First-principles data

We ran WC on HfZrO4 (space group P21/m) ((010) plane strained biaxially by -0.5%) (remark: doubtful: the differences between the cells may be largely numerical noise or rounding) and found that its electron effective mass m* is 0.82 mₑ. We ran PBE on CaMgNH (space group I41md) and found that its low-frequency dielectric constant is 92. We ran optB86b-vdW on a two-dimensional structure of VNbS4 (both in-plane lattice constants changed by +1%) (remark: doubtful) and found that its WF is 6.1 eV. We ran r2SCAN on MgCdSn2O6 (space group R3) ((0001) plane strained biaxially by +1%) and found that its calculated bandgap is 2.2 eV.